DFT results

Crystal & Space group & System & Method & Work function [eV] \\
\hline
(0 0 1) Ba$_{3}$IrO$_{7}$ surface & P4/mbm, No. 127 & terminated by half a plane of Ba$_{2}$O, with 2 O beneath & r²SCAN & 2.69 \\